Computed values

## Zr_i in a-SiN:H ([H] = 20 at.%), q = +2, midgap Fermi level, mean over the most stable site in each supercell
r2SCAN results
remark: not checked against measurements; the glass is a bond-switching model
E<sub>sol</sub> (ref. bulk Zr): 0.27 eV
solution energy with a gas-phase Zr atom as reference: -5.40 eV